## substitutional antimony impurity at the amorphous-Co₀.₅₀Si₀.₅₀-on-Si contact (sample 1, atomic plane 2, Si site 2, first shell of 1 Co and 4 Si)
r2SCAN (our DFT code, on VASP's structure) results
E_seg relative to the bulk: -0.61 eV
electron SBH shift: -0.170 eV

## a Σ13(510) grain boundary in Mo with C in hole 1 and C for its tight atom
PET-MAD (a learned potential, grain ang: 18, relaxed ang: 12) results
grain boundary segregation energy per defect: -1.33 eV
boundary energy γ: -0.0200 J/m2
excess volume per unit area: 0.723 Å

## O/Ru/Os/Ru(0001)
r2SCAN (VASP, free layers: 2, k points: 12, layers: 6, spin orbit: False) results
E_ads(O) at 1/4 ML: -3.09 eV
O–surface stretching frequency at 1/4 ML: 514 1/cm

## substitutional arsenic impurity at the amorphous-Ti₀.₅₀Si₀.₅₀-on-Si contact (sample 7, atomic plane 2, Si site 1, first shell of 1 Ti and 4 Si)
HSE06 + SOC results
E_seg relative to the bulk: -0.35 eV
electron SBH shift: -0.230 eV

## atomic oxygen on the Co monolayer supported on Rh(111) at a strain of -4%
r2SCAN (our DFT code, free layers: 2, k points: 16, layers: 4) results
E_ads(O) at 1/4 ML: -2.93 eV

## a Σ9(221) grain boundary in Cu with S for its roomy atom
r2SCAN (VASP, on a learned potential's structure, cutoff ev: 450, mesh ang: 32) results
grain boundary segregation energy per defect: -0.42 eV

## S hopping along Si³⁺-O-Si⁴⁺ at a Si(111)/SiO2 interface, model E (across 45: Si-O-Si 151°)
r2SCAN (VASP, relaxed, force limit: 0.025) results
reaction energy ΔE for the diffusion step: 0.580 eV

## Σ19(116) grain boundary in Mo with S at interstitial site 1, O at interstitial site 2 and substitutional O at the tight site
r2SCAN (our DFT code, on a learned potential's structure, lead ang: 30, mesh ang: 28, transmission mesh ang: 130) results
area-specific resistance: 1.414 fΩ m²

## P-doped Si₀.₅Ge₀.₅/a-Ti₀.₅₀(Si,Ge)0.50 junction (wide sample 4, dopant on Si site 3 in layer 5, 4 neighboring Si)
HSE06 (VASP, unrelaxed) results
E_seg relative to the bulk: -0.56 eV
electron SBH shift: -0.404 eV

## (314̄0) ruthenium grain boundary in its second structural form with O occupying the spacious substitutional site
r2SCAN results
excess volume per unit area: 0.661 Å
area-specific resistance: 1.190 fΩ m²

## oxygen adlayer on a Cu(111) slab at +2.7% strain with the second metal layer replaced by Rh
r2SCAN (our DFT code, free layers: 2, k points: 12, layers: 4) results
E_ads(O) at 1/4 ML: -2.11 eV
incremental adsorption energy of O from 1/4 to 1/2 ML coverage: -0.67 eV

## Mo Σ5(210) grain boundary with substitutional O at the tight site
r2SCAN results
grain boundary segregation energy per defect: -3.07 eV
boundary energy γ: 0.0300 J/m2
excess volume per unit area: 0.552 Å

## amorphous Ti₀.₅₀(Si,Ge)0.50 contact to Si₀.₅Ge₀.₅ with S replacing Ge at film site 11 (neighbors: 6 Ti + 2 Si, sample 10)
HSE06 + SOC results
E_seg relative to the bulk: -2.64 eV
electron SBH shift: -0.05 eV

## Sn substituting for Si in plane 4 (site 1, 4 Si neighbors) at the a-Hf₀.₅₀Si₀.₅₀/Si interface, sample 2
r2SCAN (our DFT code, on VASP's structure, spin orbit: False) results
E_seg relative to the bulk: 0 eV
electron SBH shift: 0.045 eV

## Si migration along O-Si⁴⁺-O in amorphous SiO₂ (model A, around site 66, Si-O-Si angles 134° and 140°)
HSE06 (VASP, on a learned potential's structure) results
reaction energy ΔE for the diffusion step: 5.43 eV

## molybdenum (110) surface with adsorbed O from an O₂ exposure of 56 × 10⁻⁶ Torr·s at 300 K
kinetic Monte Carlo on r2SCAN (our DFT code, runs: 64) results
O_ads coverage: 0.65 ML